Calculated properties

Calculations on the gas-phase dissociation BMeBr2 → BMeBr + Br with ωB97M-V//ωB97X-D3(BJ) (remark: not checked against measurements) yield a bond dissociation energy at 0 K of 4.39 eV. With r2SCAN-D4//ωB97X-D3(BJ), we obtain for the gas-phase dissociation InMeF2 → InF2 + CH3 (remark: not checked against measurements) a bond dissociation energy at 0 K of 2.44 eV. Calculations on the gas-phase dissociation TiCp(NH2)3 → Ti(NH2)3 + Cp with r2SCAN-D4//ωB97X-D3(BJ) (remark: not checked against measurements) yield a bond dissociation energy at 0 K of 3.32 eV. Calculations on the splitting of a free WO2F2 molecule into neutral WOF2 and O fragments with CCSD(T)//ωB97X-D3(BJ) (remark: not checked against measurements) yield a bond dissociation energy at 0 K of 7.03 eV. With r2SCAN-D4//ωB97X-D3(BJ), we obtain for the gas-phase dissociation SnCl3(OiPr) → SnCl3 + OiPr (remark: not checked against measurements) a bond dissociation energy at 0 K of 2.92 eV. Calculations on the gas-phase dissociation CF2=CFCH=CH2 → CF2CFCHCH + H (parent molecule: 1,1,2-trifluoro-1,3-butadiene) with PBE0-D3(BJ)//ωB97X-D3(BJ) (remark: not checked against measurements) yield a bond dissociation energy at 0 K of 4.68 eV. With PBE0-D3(BJ)//ωB97X-D3(BJ), we obtain for the gas-phase dissociation IrMe(CO)2 → Ir(CO)2 + CH3 (remark: not checked against measurements) a bond dissociation energy at 0 K of 2.39 eV. With ωB97M-V//ωB97X-D3(BJ), we obtain for the gas-phase dissociation CH2=C=O → CO + CH2 (parent molecule: ketene) (remark: not checked against measurements) a bond dissociation energy at 0 K of 3.41 eV.